Simulation summary

interstitial H near the interface of Al2O3 on GaN(0001), 5.1 Å into the GaN from interface 2, the N face, (000-1), of GaN against Al2O3, bonded to 1 N at charge +1, bonded to 3 Ga at charge -1 by HSE06 (remark: one site in one model) → total spin magnetic moment (q = -1) 0.00 Bohr magnetons, shortest bond length of the H atom, to Ga, charge state -1 1.774 Å, intrinsic atomic orbital (IAO) partial charge of H in charge state -1 -0.24 e